DFT results

We ran harmonic transition-state theory on RPBE//rev-vdW-DF2 on *HCOOH → *COOH + *H on CO*-precovered Ru(10-15), 8.9 CO* nm⁻² (supercell area of 1.35 nm²) (remark: the layer rearranges into a higher form than its reference, and a lower one may exist; the barrier may be too high, as the path starts above the reactants' lowest state; the search may have missed a lower arrangement of the layer; the reactant is unbound in this method, so this means little) and found that its log10(k_f/s⁻¹) at 200 °C is 7.5, its log10(k_f/s⁻¹) at 300 °C is 8.4 and its log10(k_f/s⁻¹) at 400 °C is 9.1.